[PW91] AgCoGe2 [Pmn2_1], under an applied pressure of 4.5 GPa: DOS near EF (about ±0.2 eV) = 0.383 states/eV per atom
[rev-vdW-DF2] GaInSe2Te [Cm]: ρ = 5.986 g/cm3, avg. NN distance rNN = 2.662 angstrom, lattice constant a = 19.39 angstrom, b-axis length = 3.869 angstrom, lattice parameter c = 7.036 angstrom, lattice parameter β (conventional cell) = 98.73 deg
[PBEsol] Al2Sc3N5 [Immm], strained +4.5% in shear between [100] and [001]: effective mass of electrons = 0.35 mₑ
[r2SCAN+rVV10] TiSiO4 (titanium orthosilicate) [P2], under an applied pressure of 5 GPa (remark: doubtful): effective mass of electrons = 3.01 mₑ
[WC] LiCo4PBi2 [P4/mmm] (remark: doubtful): ΔHf = 0.0 eV per atom
[SCC-DFTB (tight binding)] 2H-silver, -1.5% equibiaxial strain in (0001): DOS near EF (about ±0.2 eV) = 0.341 states/eV per atom, average vF = 11.60 10⁵ m/s, E_strain = 3.766 meV per atom, mean in-plane stress (negative in compression) = -2.240 GPa
[HSE06@PBE] SnZrHfSiO8 [Pmmm]: calculated minimum vertical band gap = 3.652 eV
[PBEsol] ZnMgNa2As2 [P-4m2], -1% equibiaxial strain in (001) (remark: without LO-TO splitting): highest-frequency Γ mode without LO–TO splitting = 310 1/cm
[PBE] In2Te3, sheet: avg. NN distance rNN = 2.819 angstrom, height difference Δz between the highest and lowest atoms = 5.247 angstrom, lattice constant a = 4.274 angstrom, In-site bond distance averaged over the first neighbor shell = 3.075 angstrom
[r2SCAN] V5Ba5O14 [P-3m1]: max. atomic spin moment ms = 2.220 Bohr magnetons
[CHGNet 0.3.0 (machine-learned potential)] Ni2Y2O3S3 [P-4m2]: mean atomic volume = 16 Å^3/atom
[PBEsol] wurtzite AlAs [P63mc], on the lattice of GaAs: bulk modulus K = 72 GPa; vs measured: unstrained AlAs (zincblende, F-43m): bulk modulus 77 GPa
[PBE+SOC] SnRbCsBrI5 [Imm2] (remark: doubtful: the gap is so narrow that the bands may be crossed or inverted): calculated minimum vertical band gap = 0.035 eV
[LDA] SiSn [Pm-3m]: mean atomic volume = 20 Å^3/atom
[PBE] TlSbTe2 (thallium antimony telluride) [R-3m]: elastic tensor component C33 = 38.63 GPa, elastic tensor component C44 = 24.46 GPa, Hill-averaged Poisson ratio = 0.245, polycrystalline P-wave velocity = 2.788 km s⁻¹, S-wave velocity of the polycrystalline material = 1.620 km s⁻¹, θD from the mean sound velocity = 164.0 K
[PBEsol] Ag2FBr [Amm2], at 12 GPa: DOS near EF (about ±0.2 eV) = 0.047 states/eV per atom